cubic AsS in Fm$\bar{3}$m, no. 225 was studied in mBEEF (remark: doubtful: it includes the strain energy of another functional's geometry), where its ΔE relative to C2/c equals 518.6 meV atom⁻¹.
Within DFT-PBEsol, rhombohedral AgS$_2$Sb in R$\bar{3}$m, no. 166 is found to have a ΔE relative to C2/c of 19.76 meV atom⁻¹.